Relaxed structures from a DFT study of Mg on Hf's site next to Zr on Hf's site in HfO2 (P21/c)

They can include metastable forms, forms that only their symmetry keeps from distorting, and reference structures, such as a clean host or a free molecule. Many lattices were held, and may come from another functional. Learned potentials proposed many of the starting structures, and made any amorphous part.

A supercell with the defect (46 Hf, 1 Mg, 96 O and 1 Zr atoms, charge -1, net moment 1 μB), relaxed in HSE06:
144
Lattice="-4.2489 10.3633 -5.2169 4.2489 10.3633 5.2169 11.0918 -5.1816 -5.2374" pbc="T T T"
Hf 7.732 5.39 -8.925
O 6.169 6.525 -7.952
O 6.648 3.859 -7.72
O 6.677 9.04 -7.727
O 8.491 0.882 -7.051
O 8.493 6.076 -7.051
O 3.37 6.058 -7.036
O 8.509 11.309 -7.041
Hf 5.08 4.962 -6.76
Hf 5.117 10.208 -6.75
Hf 7.306 2.381 -6.314
Hf 2.212 7.564 -6.311
Hf 7.296 7.562 -6.319
O 9.019 -1.718 -6.039
O 3.903 3.466 -6.024
O 9.021 3.468 -6.028
O -1.194 8.639 -6.026
O 3.918 8.659 -6.027
O 8.992 8.723 -6.024
O 10.871 1.251 -5.387
O 10.879 11.592 -5.352
O 10.856 -3.924 -5.338
O 5.734 1.265 -5.346
O 0.636 6.439 -5.345
O 5.744 6.441 -5.35
O 10.847 6.428 -5.349
O 0.615 11.62 -5.34
O 5.685 11.614 -5.314
O 6.21 3.928 -5.113
O 1.109 9.113 -5.11
O 6.234 9.106 -5.123
O 8.061 6.893 -4.451
O 8.044 1.714 -4.439
O 2.94 6.904 -4.422
O 8.076 12.04 -4.409
O -2.178 12.076 -4.424
O 2.918 12.09 -4.42
Hf 4.658 8.001 -4.154
Hf 4.679 13.153 -4.173
Hf 9.722 13.158 -4.182
Hf 9.746 -2.377 -4.148
Hf 4.651 2.806 -4.145
Hf 9.78 2.795 -4.118
Hf -0.454 7.99 -4.143
Hf 9.76 7.995 -4.142
Hf -0.477 13.171 -4.139
Hf 11.934 0.202 -3.756
Hf 6.883 0.217 -3.704
Hf 1.76 5.4 -3.702
Hf 6.879 5.398 -3.701
Hf 11.963 5.364 -3.693
Hf 1.762 10.585 -3.7
Hf 6.875 10.614 -3.735
Hf 11.986 10.589 -3.706
Hf 6.858 15.759 -3.714
O 8.575 -0.893 -3.419
O 3.471 4.309 -3.414
O 8.557 4.283 -3.419
O -1.631 9.491 -3.408
O 3.473 9.489 -3.415
O 8.582 9.471 -3.406
O 3.478 14.673 -3.417
O 8.582 14.674 -3.423
O 10.373 1.242 -2.834
O 5.303 1.332 -2.735
O 0.2 6.517 -2.74
O 5.304 6.511 -2.736
O 10.409 6.532 -2.741
O 0.199 11.697 -2.724
O 5.305 11.696 -2.717
O 10.433 11.697 -2.736
O 5.306 16.879 -2.737
O 5.784 -1.339 -2.508
O 5.774 3.845 -2.501
O 0.67 3.852 -2.498
O 10.862 3.863 -2.546
O 0.674 9.023 -2.497
O 5.777 9.016 -2.507
O 10.903 9.036 -2.517
O 0.688 14.195 -2.492
O 5.787 14.206 -2.497
O 2.506 0.867 -1.81
O 7.607 0.875 -1.822
O 2.497 6.051 -1.805
O 7.622 6.061 -1.83
O 12.711 6.053 -1.83
O 2.505 11.214 -1.807
O 7.61 11.234 -1.812
O 2.497 16.411 -1.814
Hf 4.225 -0.217 -1.538
Hf 9.351 4.937 -1.541
Hf -0.898 4.961 -1.54
Hf 4.217 4.967 -1.533
Hf -0.899 10.139 -1.523
Hf 4.233 10.137 -1.536
Hf 9.325 10.155 -1.546
Hf -0.807 15.287 -1.521
Hf 4.222 15.322 -1.54
Hf 1.322 2.363 -1.091
Hf 6.437 2.374 -1.089
Hf 1.327 7.563 -1.089
Hf 6.447 7.553 -1.102
Hf 11.543 7.557 -1.107
Hf 1.345 12.705 -1.071
Hf 6.437 12.733 -1.093
Hf 1.331 17.926 -1.077
Mg 11.541 2.532 -0.985
O 3.031 3.467 -0.801
O 8.132 3.47 -0.81
O 13.325 3.457 -0.817
O 3.052 8.626 -0.801
O 8.153 8.652 -0.806
O 3.046 13.816 -0.808
O 4.88 6.439 -0.121
O 9.983 6.464 -0.138
O 4.872 11.615 -0.121
O 0.227 3.92 0.106
O 5.338 3.928 0.111
O 10.42 3.979 0.122
O 0.246 9.091 0.102
O 5.355 9.109 0.106
O 10.465 9.117 0.094
O 0.248 14.27 0.11
O 5.347 14.289 0.11
O 0.288 19.455 0.129
O 2.064 6.892 0.847
O 7.185 6.903 0.791
O 12.295 6.893 0.775
O 2.068 12.073 0.804
O 7.181 12.083 0.795
O 2.087 17.258 0.797
Hf 3.791 7.989 1.084
Hf 8.906 7.992 1.066
Hf 3.785 13.163 1.079
Hf 6.029 5.395 1.513
Hf 6.007 10.58 1.52
O 2.605 4.306 1.834
O 2.618 9.497 1.784
O 7.726 9.493 1.799
O 2.608 14.669 1.802
O 4.429 6.5 2.497
O 4.467 11.716 2.482
O 4.934 9.011 2.707
Zr 3.332 10.116 3.712
